| formula | symmetry | system | functional | remark | result |
|---|---|---|---|---|---|
| CaPd4P2 | P42/mnm | - | r2SCAN+SOC | - | average DOS within approximately ±0.4 eV of the Fermi level 0.496 states/eV per atom |
| Ba2Ir3O9 | I23 | Fe substituting for Ir, 1 in 6 | r2SCAN+rVV10 | doubtful: it includes the strain energy of another functional's geometry | substitutional energy -1.5 eV |